Task: estimate the r²SCAN result for a (001)-oriented WYN₃ surface (space group Cmcm) (6.0 Å thin film).
Answer: surface energy 1.15 J/m²

Task: estimate the r²SCAN+rVV10 result for a (001)-oriented CuNiTe surface (space group P4/nmm) (17.3 Å thin film).
Answer: work function 4.33 eV

Task: estimate the PBEsol result for a (010) slab of barium disilicide (~8 Å thick).
Answer: lattice constant a 7.171 Å, lattice constant b 12.14 Å, mean distance to the nearest neighbour 2.642 Å and height between the outermost atoms 6.658 Å

Q: What does r²SCAN+D3(BJ) give for MoTaTi₂S₈ (space group Imm2) (remark: doubtful: the average over energy may be far from the value at the Fermi level itself, and can even change the other way)?
A: The density of states within about 0.4 eV of the Fermi level is 0.352 states/eV per atom.

Task: estimate the PBEsol result for Sc₂La₂Sb₂P (space group I4/mmm) (remark: without LO-TO splitting).
Answer: highest zone-center phonon frequency 521 cm⁻¹

Task: estimate the PBE0 result for Li2AlGaTeSe3 (space group P1) (remark: doubtful: it includes the strain energy of another functional's geometry).
Answer: energy of mixing from Li2AlGaTe4 and Li2AlGaSe4 in the Pc structure 10.43 meV/atom

Q: What does PET-OMat-S (machine-learned potential) give for CuTiGeSi (space group P4/nmm)?
A: The shear modulus (Hill average) is 73.50 GPa, the Young's modulus (Hill average) is 183.8 GPa, the elastic constant C11 is 204.6 GPa, the elastic constant C12 is 113.4 GPa, the elastic constant C13 is 77.80 GPa and the elastic constant C33 is 171.9 GPa.

Task: estimate the PBEsol result for Zn5HgSe4Te2 (space group P31m).
Answer: hole mass (harmonic mean over directions) 0.179 m_e and energy of mixing from Hg3Se2Te and Zn3Se2Te in the P31m structure 3.209 meV/atom